First-principles data

| Crystal | Space group | Case | Theory | Remark | Binding energy (of the most stable configuration found, positive if they attract) [eV] |
|---|---|---|---|---|---|
| Ru | P63/mmc | O-P pair (interstitial O and P on Ru's site), 96-site supercell | RPBE on rescaled r2SCAN geometries | not checked against measurements | 1.320 |